Computed values

* Sr2Ni2GeN (space group Immm): r2SCAN with spin–orbit coupling magnetocrystalline anisotropy coefficient 0.19 MJ/m³, magnetocrystalline anisotropy (MCA) 0.067 meV per magnetic atom
* CmF3 (space group P63/mmc): r2SCAN with spin–orbit coupling magnetocrystalline anisotropy coefficient -3.94 MJ/m³, magnetocrystalline anisotropy (MCA) -1.3 meV per magnetic atom
* CrPd4Pt3 (space group #71): r2SCAN with spin–orbit coupling magnetocrystalline anisotropy coefficient 0.24 MJ/m³, magnetocrystalline anisotropy (MCA) 0.18 meV per magnetic atom
* K3Mn2SnBr9 (space group #164): r2SCAN with spin–orbit coupling magnetocrystalline anisotropy coefficient -0.0008 MJ/m³, magnetocrystalline anisotropy (MCA) -0.0012 meV per magnetic atom
* Fe2Pd9Cu (space group #123): r2SCAN with spin–orbit coupling magnetocrystalline anisotropy coefficient -0.28 MJ/m³, magnetocrystalline anisotropy (MCA) -0.15 meV per magnetic atom
* KCaVBr6 (space group #15): r2SCAN with spin–orbit coupling magnetocrystalline anisotropy coefficient 0.011 MJ/m³, magnetocrystalline anisotropy (MCA) 0.021 meV per magnetic atom
* CrSnF4 (space group #15): r2SCAN with spin–orbit coupling magnetocrystalline anisotropy coefficient 0.27 MJ/m³, magnetocrystalline anisotropy (MCA) 0.15 meV per magnetic atom
* Zr2Fe3Al (space group P63/mmc): r2SCAN with spin–orbit coupling magnetocrystalline anisotropy coefficient 0.38 MJ/m³, magnetocrystalline anisotropy (MCA) 0.073 meV per magnetic atom
* Hf2Fe3Ga4 (space group #69): r2SCAN with spin–orbit coupling magnetocrystalline anisotropy coefficient 1.12 MJ/m³, magnetocrystalline anisotropy (MCA) 0.31 meV per magnetic atom, μ₀H_a 6.3 T, hardness parameter κ 2.67, theoretical (BH)_max 39 kJ/m³
* AlVF6 (space group #148): r2SCAN with spin–orbit coupling magnetocrystalline anisotropy coefficient -0.26 MJ/m³, magnetocrystalline anisotropy (MCA) -0.15 meV per magnetic atom
* SrMgCo2Ge2 (space group #164): r2SCAN with spin–orbit coupling magnetocrystalline anisotropy coefficient 0.11 MJ/m³, magnetocrystalline anisotropy (MCA) 0.036 meV per magnetic atom
* MgMnZrS4 (space group #74): r2SCAN with spin–orbit coupling magnetocrystalline anisotropy coefficient 0.0017 MJ/m³, magnetocrystalline anisotropy (MCA) 0.0016 meV per magnetic atom
* Mn2Co5GeB2 (space group P4/mbm): r2SCAN with spin–orbit coupling magnetocrystalline anisotropy coefficient 0.88 MJ/m³, magnetocrystalline anisotropy (MCA) 0.080 meV per magnetic atom, μ₀H_a 1.9 T, hardness parameter κ 0.91, theoretical (BH)_max 264 kJ/m³
* MnCoGe (space group P4/nmm): r2SCAN with spin–orbit coupling magnetocrystalline anisotropy coefficient -0.24 MJ/m³, magnetocrystalline anisotropy (MCA) -0.062 meV per magnetic atom
* Sc3FePd2 (space group #123): r2SCAN with spin–orbit coupling magnetocrystalline anisotropy coefficient -0.21 MJ/m³, magnetocrystalline anisotropy (MCA) -0.13 meV per magnetic atom
* Ni15RhAl4 (space group #123): r2SCAN with spin–orbit coupling magnetocrystalline anisotropy coefficient -0.071 MJ/m³, magnetocrystalline anisotropy (MCA) -0.016 meV per magnetic atom